DFT results

* SiO2 on Si(111), Si atom (bonded to 3 O at 1.62 to 1.64 Å and 1 Si at 2.38 Å; 1.4 Å from the defect's centre; 3.7 Å into the amorphous SiO2 from the interface) at an O vacancy (charge 0; 5.1 Å into the amorphous SiO2 from the interface) in a stack: HSE06 ΔSCF (remark: atoms' shifts narrowly missed their lab check; one small model of the interface; the frozen core made Si's shifts 12% too large in test molecules; includes this model's interface dipole) core-level Si 2p binding-energy shift (relative to the mean line inside the Si without the defect) 3.08 eV
* MoHO<sub>2</sub>F* → MoO<sub>2</sub>F* + H* on Mo(110): r2SCAN+rVV10//rev-vdW-DF2 (remark: this method puts whole depositions too far uphill) reaction energy (each species adsorbed separately) -0.21 eV
* zinc(II) oxide (space group P6<sub>3</sub>mc), I on O's site at the I2 stacking fault on (0001), charge +1: HSE06 on r2SCAN geometries (remark: not checked against measurements) segregation energy (on the site nearest the fault plane, negative if bound, from the side of the polar fault on which the guest's energy is lower) -0.088 eV
* BPSG with an atomic ratio B:P:Si = 3:2:14 (modeled as Si<sub>28</sub>B<sub>6</sub>P<sub>4</sub>O<sub>75</sub>), reaction P-O + H2O → P-OH + H-O of one molecule with one P-O bond, at one 1.58 Å bond picked for a low transition state, with the attacked P bonded to 4 O, and the leaving O to 1 P and 1 Si at an angle of 131° to the bond: r2SCAN+rVV10 (remark: the glass is a bond-switching model) zero-point correction to the reaction energy (from the free gas and the empty glass) 0.10 eV
* CH<sub>3</sub>CH<sub>2</sub>C adsorbed on Al-terminated γ-TiAl(110): optB88-vdW//rev-vdW-DF2 (remark: the same calculation in rev-vdW-DF2 missed its lab check) formation energy (against CH4(g) and H2(g)) 1.98 eV
* Al_Hf + V_O complex at the (010)-plane 180° domain wall in Pca2₁ orthorhombic Hf<sub>0.5</sub>Zr<sub>0.5</sub>O<sub>2</sub>, with the tetragonal pattern kept and the polar layers in register, cations ordered in planes that alternate along c, charge +1, defect at (0, 0, 0) and (-0.25, -0.25, 0.25) of the non-polar parent's cell, 3-fold O site, one defect per 53 Å² of wall: r2SCAN on r2SCAN+rVV10 geometries (remark: not checked against measurements; uncorrected for its images' field, which can attract the wall) size of its energy difference between the two domains 0.132 eV
* V_O + N near the interface of a-HfO<sub>2</sub> on a-InGaZn<sub>4</sub>O<sub>7</sub>, 1.8 Å into the amorphous InGaZn4O7 from interface 1: HSE06 hybrid DFT (remark: one site in one model) net spin moment (charge state +4) 1 μB, length of the N atom's shortest bond, to O (charge state +4) 1.302 Å, intrinsic atomic orbital (IAO) charge of the N atom (charge state +4) 0.10 e, largest Hirshfeld spin of one atom, on N (charge state +4) 0.48 μB
* InGaZnO4 (space group P2/m), S migration by the interstitial mechanism, with its cations ordered, path: the lowest for long-range travel along one line, charge +2: r2SCAN meta-GGA (remark: a rival form or path lies close; not checked against measurements) lowest principal value of the saddle's elastic dipole less the ground state's orientation average (positive if it expands the crystal) -3.5 eV, middle principal value of the saddle's elastic dipole less the ground state's orientation average (positive if it expands the crystal) 1.2 eV, highest principal value of the saddle's elastic dipole less the ground state's orientation average (positive if it expands the crystal) 8.2 eV
* freestanding rutile-type SnO<sub>2</sub> (P42/mnm) nanosheet with (100) faces and a thickness of 6 cation layers, bare: one-shot HSE06 on r2SCAN+rVV10 orbitals and geometries (remark: not checked against measurements) surface energy (mean of both faces) 1.3 J/m², energy relative to the bulk rutile (P42/mnm) phase 424.8 meV per cation
* the gas-phase reaction cyclo[C(CH3)(SiI3)CHCHCHCH] → cyclo[C(CH3)(SiI2)CHCHCHCH] + I: CCSD(T)//PBE0-D3(BJ) (remark: not checked against measurements) reaction enthalpy at 298 K 293.2 kJ/mol
* gadolinium-doped HfO<sub>2</sub>, monoclinic P21/c polymorph, 6.25% cation-site substitution, 1.56% of O sites vacant as compensation, stress-free, one quasi-random Hf30Gd2O63 cell: DFT-LDA (remark: not checked against measurements) energy relative to the polar Pca21 phase -34.7 meV per formula unit
* clean m-HfO<sub>2</sub>(-111), recoil ejection of O from the surface, kick 25° from the outward normal at a random open azimuth to the O atom, which has 2 O-Hf bonds to the surface and is outermost, 1.31 nm² cell at 0 K, one trajectory after a recoil of 11.14 eV: r2SCAN molecular dynamics rise of the O (at 5.62 fs) 0.56 Å, rise of the O (at 11.32 fs) 1.04 Å, rise of the O (at 20.02 fs) 1.57 Å, rise of the O (at 28.97 fs) 2.03 Å, rise of the O (at 40.68 fs) 2.54 Å, rise of the O (at 53.57 fs) 3.05 Å
* gas-phase reaction C6H5NH2 + Si(NH2)(OSiH3)3 → NH3 + Si(OSiH3)3(NHC6H5), second reactant: a molecular model of an amino group on oxide; surface modeled: silicon oxynitride: transition-state theory with Eckart tunneling on ωB97M-V//ωB97X-D3(BJ) (remark: not checked against measurements) log10 of the reaction probability per collision (100 °C, high-pressure limit) -23.8, log10 of the reaction probability per collision (200 °C, high-pressure limit) -20.7, log10 of the reaction probability per collision (300 °C, high-pressure limit) -18.7, log10 of the reaction probability per collision (400 °C, high-pressure limit) -17.1
* a-SiO<sub>2</sub> with 4.1 OH/nm², etch step (*O)2SiF2 + HCl(g) + H2O(g) → (*O)SiClF2 + *OH + H2O(g) (HCl breaking the Si-O back bond, with H2O as the proton's relay; once the site has reacted with 1 HF), at a site where one Si atom starts bonded to F at 1.57, F at 1.58, O at 1.59, O at 1.61 Å, 1.45 nm² cell: ωB97M-V//r2SCAN+rVV10 with a CCSD(T) cluster correction (remark: r2SCAN+rVV10 missed its lab check on barriers; one patch of a glass that a learned potential made; one site of one small amorphous model; the surface is metastable, as it has a lower form) activation barrier (from the adsorbed state) 1.02 eV, transition-state energy (relative to the separated reactants) 0.05 eV, reverse barrier (from the adsorbed products) 0.43 eV, overall barrier (largest rise from any state to a later one, desorption included) 1.06 eV
* the reaction Rh(CH2CHCH2)(CO)2* + H* → Rh(CO)2* + CH3CHCH2* on Rh(211): optB88-vdW//rev-vdW-DF2 (remark: this method puts whole depositions too far uphill) reaction energy (each species adsorbed separately) 0.02 eV
* otherwise hydrogen-covered silicon (110) face, band of the Si-Si stretch of SiH2 bonded to two Si (mixed with the Si-Si stretch of SiH3 bonded to Si; motion of the slab's own bonds; one mode per cell) at the reacting site after the step Si2H6(g) → Si2H5* + H* (at two bonded surface atoms (bare Si and bare Si)), 1.3 nm² cell: rev-vdW-DF2 (remark: the product may have lower forms) mean length of the stretching bonds 2.371 Å